Relaxed structures from a DFT study of an ordered monolayer of the alkene C12H7F17 (Ge-H* + R-CH=CH2 → Ge-CH2CH2R*, R = 1H,1H,2H,2H-perfluorodecyl) on Ge(111), with one H on each top Ge atom

They can include metastable forms, forms that only their symmetry keeps from distorting, and reference structures, such as a clean host or a free molecule. Many lattices were held, and may come from another functional. Learned potentials proposed many of the starting structures, and made any amorphous part.

A slab (18 Ge and 6 H atoms), relaxed in rev-vdW-DF2 with the first 9 atoms held:
24
Lattice="-5.9999 3.464 0 -5.9999 -3.464 0 0 0 48" pbc="T T F"
H -8 0 1
H -4 0 1
H 0 0 1
Ge -8 0 2.541
Ge -4 0 2.541
Ge 0 0 2.541
Ge -6 -1.155 3.358
Ge -2 -1.155 3.358
Ge -4 2.309 3.358
Ge -9.997 -1.155 5.814
Ge -5.995 -1.156 5.814
Ge -7.997 2.308 5.814
Ge -7.997 -2.31 6.652
Ge -9.995 1.154 6.658
Ge -5.996 1.153 6.653
Ge -7.994 -2.311 9.109
Ge -9.992 1.154 9.118
Ge -5.993 1.153 9.111
Ge -11.995 -0.002 9.915
Ge -7.991 -0.003 9.916
Ge -3.993 0.002 9.916
H -7.987 -0.007 11.474
H -3.991 0.007 11.474
H -5.999 3.461 11.473
